Calculated properties

| compound | symmetry | method | result |
|---|---|---|---|
| RbPuAu2Sb2 | P-3m1, no. 164 | r²SCAN+rVV10 | magnitude of the Pu spin magnetic moment with spin-orbit coupling 4.81 μB |
| K2TlMnCl8 | P-1 | r²SCAN+U+rVV10 | magnitude of the Mn spin magnetic moment with spin-orbit coupling 3.75 μB; net spin magnetic moment including spin–orbit interaction 4.00 μB per formula unit |
| Sc4Np4O11 | Pm, no. 6 | r²SCAN+U | magnitude of the Np spin magnetic moment with spin-orbit coupling 3.25 μB |
| CoPt4Cu2 | Cmmm, no. 65 | r2SCAN | magnitude of the Co spin magnetic moment with spin-orbit coupling 2.27 μB; net spin magnetic moment including spin–orbit interaction 2.88 μB per formula unit |
| Bi2ZnNiO6 | P21/c | r²SCAN+U | magnitude of the Ni spin magnetic moment with spin-orbit coupling 1.66 μB |
| CdCoPuO6 | P-31c, no. 163 | r²SCAN+U | magnitude of the Pu spin magnetic moment with spin-orbit coupling 1.17 μB |
| CsTl2MnBr5 | I4/mcm, no. 140 | r²SCAN+U+rVV10 | magnitude of the Mn spin magnetic moment with spin-orbit coupling 4.40 μB |
| NiPtSnO6 | P42nm, no. 102 | r²SCAN+U | magnitude of the Ni spin magnetic moment with spin-orbit coupling 1.58 μB; magnitude of the Pt spin magnetic moment with spin-orbit coupling 0.39 μB; magnitude of the O spin magnetic moment with spin-orbit coupling 0.10 μB |
| rock salt gadolinium bismuthide | - | r²SCAN+rVV10 | magnitude of the Gd spin magnetic moment with spin-orbit coupling 7.08 μB |
| Mn2CoIr9 | P4/mmm, no. 123 | r2SCAN | magnitude of the Mn spin magnetic moment with spin-orbit coupling 3.41 μB; magnitude of the Co spin magnetic moment with spin-orbit coupling 1.94 μB |
| Na3Ce3SnS8 | R-3m, no. 166 | r²SCAN+rVV10 | magnitude of the Ce spin magnetic moment with spin-orbit coupling 0.89 μB |
| WMnIr6 | P4/mmm, no. 123 | r2SCAN | magnitude of the Mn spin magnetic moment with spin-orbit coupling 3.71 μB; net spin magnetic moment including spin–orbit interaction 3.63 μB per formula unit |
| WMoCr2 | P4/mmm, no. 123 | r2SCAN | magnitude of the W spin magnetic moment with spin-orbit coupling 0.20 μB; magnitude of the Mo spin magnetic moment with spin-orbit coupling 0.26 μB; magnitude of the Cr spin magnetic moment with spin-orbit coupling 0.42 μB; net spin magnetic moment including spin–orbit interaction 0.27 μB per formula unit |
| Rb3K2PuO6 | C2/m, no. 12 | r2SCAN | magnitude of the Pu spin magnetic moment with spin-orbit coupling 1.11 μB; net spin magnetic moment including spin–orbit interaction 0.96 μB per formula unit |
| CrNpO4(OH)2 | P-1, no. 2 | r2SCAN | magnitude of the Cr spin magnetic moment with spin-orbit coupling 2.24 μB; magnitude of the Np spin magnetic moment with spin-orbit coupling 0.31 μB; net spin magnetic moment including spin–orbit interaction 2.95 μB per formula unit |
| Pb4Os6O19 | I23, no. 197 | r2SCAN | magnitude of the Os spin magnetic moment with spin-orbit coupling 0.46 μB |
| VPtGa | P21/m, no. 11 | r2SCAN | magnitude of the V spin magnetic moment with spin-orbit coupling 1.32 μB |
| VPd3Au2 | C2/m, no. 12 | r2SCAN | magnitude of the V spin magnetic moment with spin-orbit coupling 1.86 μB |
| KTlRuCl6 | C2 | r²SCAN+rVV10 | magnitude of the Ru spin magnetic moment with spin-orbit coupling 1.27 μB |
| Ni5Pd2Pt5 | C2/m, no. 12 | r2SCAN | magnitude of the Ni spin magnetic moment with spin-orbit coupling 0.96 μB; magnitude of the Pd spin magnetic moment with spin-orbit coupling 0.29 μB; magnitude of the Pt spin magnetic moment with spin-orbit coupling 0.38 μB; net spin magnetic moment including spin–orbit interaction 6.83 μB per formula unit |
| PtCrSnO6 | P42nm, no. 102 | r2SCAN | magnitude of the Cr spin magnetic moment with spin-orbit coupling 1.86 μB; net spin magnetic moment including spin–orbit interaction 2.01 μB per formula unit |
| RbKUF6 | P-31c, no. 163 | r²SCAN+U | magnitude of the U spin magnetic moment with spin-orbit coupling 1.56 μB; net spin magnetic moment including spin–orbit interaction 1.89 μB per formula unit |
| InWOF2 | P4/mmm, no. 123 | r²SCAN+U | magnitude of the W spin magnetic moment with spin-orbit coupling 1.38 μB |
| K3U2NpO9 | P-3m1, no. 164 | r²SCAN+U | magnitude of the U spin magnetic moment with spin-orbit coupling 0.86 μB; magnitude of the Np spin magnetic moment with spin-orbit coupling 1.76 μB |